## La₂GaAl₂As(010) slab (Imm2, No. 44), 8.7 Å film
PBEsol results
⟨d_NN⟩: 2.682 Å
slab thickness between the outermost nuclei: 7.016 Å
minimum interatomic distance: 2.447 Å

## Ta₂C, slab cut parallel to the (112̄0) plane, about 8 Å thick, with Hf for the outermost Ta
PBEsol results
⟨d_NN⟩: 2.137 Å
geometric thickness (center to center of the outermost atoms): 6.284 Å
nearest-neighbour distance from a substitution site to the rest of the slab: 2.162 Å

## orthorhombic perovskite NaMgF₃(001) slab, 5.3 Å film
r2SCAN results
⟨d_NN⟩: 1.985 Å
slab thickness between the outermost nuclei: 4.532 Å
minimum interatomic distance: 1.892 Å

## 2H-WSSe (P63mc), sheet, 2 layers
r2SCAN+D3(BJ) results
⟨d_NN⟩: 2.451 Å
geometric thickness (center to center of the outermost atoms): 9.619 Å
mean interlayer distance: 6.391 Å

## W₃S₄Se₂ (Cm, No. 8), two-dimensional structure, 1 layer
rev-vdW-DF2 results
⟨d_NN⟩: 2.442 Å
geometric thickness (center to center of the outermost atoms): 3.326 Å
cell length a: 3.212 Å
b-axis lattice constant: 16.67 Å

## Al₂Cu(001) slab (P2/m, No. 10), 19.6 Å film
PBEsol results
⟨d_NN⟩: 2.610 Å
slab thickness between the outermost nuclei: 17.81 Å
minimum interatomic distance: 2.580 Å

## antifluorite Mg₂Sn(111) slab, 7.9 Å film
PBE results
⟨d_NN⟩: 2.884 Å
slab thickness between the outermost nuclei: 5.282 Å
minimum interatomic distance: 2.834 Å

## Pb₂SSe(110) slab (P4/mmm, No. 123), 9.2 Å film
PBE results
⟨d_NN⟩: 2.948 Å
slab thickness between the outermost nuclei: 6.080 Å
minimum interatomic distance: 2.858 Å

## Nb (Im-3m), (111) surface, 5.7 Å film
PBEsol results
⟨d_NN⟩: 2.615 Å
slab thickness between the outermost nuclei: 4.137 Å
minimum interatomic distance: 2.601 Å

## TiSiO4 (Imm2), (110) surface, 14.6 Å film
PBEsol results
⟨d_NN⟩: 1.658 Å
slab thickness between the outermost nuclei: 14.27 Å
minimum interatomic distance: 1.544 Å

## AlB2N3 (Cc), (010) surface, 4.0 Å film
r2SCAN results
⟨d_NN⟩: 1.471 Å
slab thickness between the outermost nuclei: 3.790 Å
minimum interatomic distance: 1.339 Å

## MgLiP(101̄0) slab (P6̄2m, No. 189), 5.7 Å film
PBE results
⟨d_NN⟩: 2.481 Å
slab thickness between the outermost nuclei: 4.134 Å
minimum interatomic distance: 2.431 Å